DFT results

formula & space group & method & result \\
\hline
SrY$_5$P$_2$S$_4$ & P-3m1 & DFT (r2SCAN) & minimum principal-axis plasma energy ħω_p,min 2.46 eV; E$_p$,mid/E$_p$,max of the three principal plasma energies 1; integrated solar absorptance A$_{sol}$ of an optically flat surface 45 %; visible light transmission (VLT) at 10 nm film thickness 90 %; plasmonic figure of merit −ε′/ε″ at 633 nm 0.00; reflectivity at 633 nm 17 % \\
Y$_2$Sc$_3$O$_7$ & C2/m & DFT (r2SCAN) & minimum principal-axis plasma energy ħω_p,min 1.10 eV; E$_p$,mid/E$_p$,max of the three principal plasma energies 0.49; integrated solar absorptance A$_{sol}$ of an optically flat surface 73 %; visible light transmission (VLT) at 10 nm film thickness 93 %; plasmonic figure of merit −ε′/ε″ at 633 nm 0.00; reflectivity at 633 nm 16 % \\
MgSc3Ti9N14 & R3 & DFT (r2SCAN) & minimum principal-axis plasma energy ħω_p,min 3.36 eV; E$_p$,mid/E$_p$,max of the three principal plasma energies 0.98; integrated solar absorptance A$_{sol}$ of an optically flat surface 57 %; visible light transmission (VLT) at 10 nm film thickness 57 %; plasmonic figure of merit −ε′/ε″ at 633 nm 0.00; reflectivity at 633 nm 21 % \\
Lu$_5$Zr$_2$TiN$_8$ & R-3m & DFT (r2SCAN) & minimum principal-axis plasma energy ħω_p,min 2.36 eV; E$_p$,mid/E$_p$,max of the three principal plasma energies 1; integrated solar absorptance A$_{sol}$ of an optically flat surface 50 %; visible light transmission (VLT) at 200 nm film thickness 2 %; plasmonic figure of merit −ε′/ε″ at 555 nm 0.00; reflectivity at 555 nm 16 % \\